Computed values

Calculations on CrGaV2O8 (C2/m) with r2SCAN yield a largest spin moment on one atom of 2.504 μB. With HISS, we obtain for paramontroseite VO₂ (under biaxial strain of +1% in the (001) plane) a largest spin moment on one atom of 0.879 μB, an energy relative to the unstrained cell of 2.022 meV/atom and a mean in-plane stress, positive in tension of 3.219 GPa.